Simulation summary

According to DFT (LDA), Bi substituting for Se in MgHg<sub>3</sub>Se<sub>4</sub> (No. 215) (1 out of 16) has a calculated gap between filled and empty levels of 0.000 eV. At the r2SCAN+D3(BJ)-ATM level, a neutral interstitial B atom in Zr<sub>6</sub>N<sub>2</sub>O (No. 58) (36 atoms per supercell, pure elements as reference) (remark: doubtful: it includes the strain energy of another functional's geometry) shows a formation energy of -0.72 eV.